According to GGA-PBEsol, Al4Ga2N5P [C2] (remark: doubtful: the gap is so narrow that the bands may be inverted) has a m_e* of 0.28 m0.

At the r2SCAN+D3(BJ) level, BiSbSeTe2 [Cm] shows a m_e* of 0.10 m0.

At the rev-vdW-DF2 level, PS3Sn [R-3] (remark: doubtful) shows a m_e* of 0.38 m0.

According to r²SCAN, MgCd2STe2 [P3m1] has a m_e* of 0.17 m0.

At the rVV10 level, a 2D sheet of I6Mg2V [P-31m] (1 layer thick) (remark: doubtful) shows a m_e* of 2.21 m0.

At the rMS-RPBEl level, Br2I2In2Sn [C2/m] shows a m_e* of 0.55 m0.

At the SCAN+rVV10 level, CdPb2S3 [Imm2] shows a m_e* of 0.24 m0.

According to GGA-PBEsol, Ca6SeTe5 [C2/m] (remark: doubtful) has a m_e* of 0.34 m0.